We ran RPBE on rescaled r²SCAN geometries on (111) cleavage through a layer of substitutional Rh on Cu sites in Cu (#225) (4.52 Rh atoms/nm² (1 per 4 primitive surface cells), charge-neutral supercell, cleaved between atomic layers 2.06 Å apart) (remark: not checked against measurements) and found that its rigid ΔW_sep per Rh atom (doped minus pure crystal) is 0.23 eV, its rigid-block cohesive strength estimated at the separation of maximum traction in r2SCAN is 19.2 GPa and its relative change in cohesive strength vs. the pure crystal (estimated at the r2SCAN peak-stress separation) is 10.7 %.